| compound | symmetry | case | method | HSE06+MBD-FI exfoliation energy [meV/Å^2] |
|---|---|---|---|---|
| 1T-HfSe₂ | P3̄m1, trigonal | scheme: MBD-FI, parts: layers | HSE06+MBD-FI | 16.3 |